DFT results

With DFT (r2SCAN), we obtain for Sc6PdGa2 (Immm, No. 71) a formation energy of -0.53 eV/atom.
With DFT (r2SCAN), we obtain for BaVF7 (P2_1/m, No. 11) a formation energy of -3.35 eV/atom.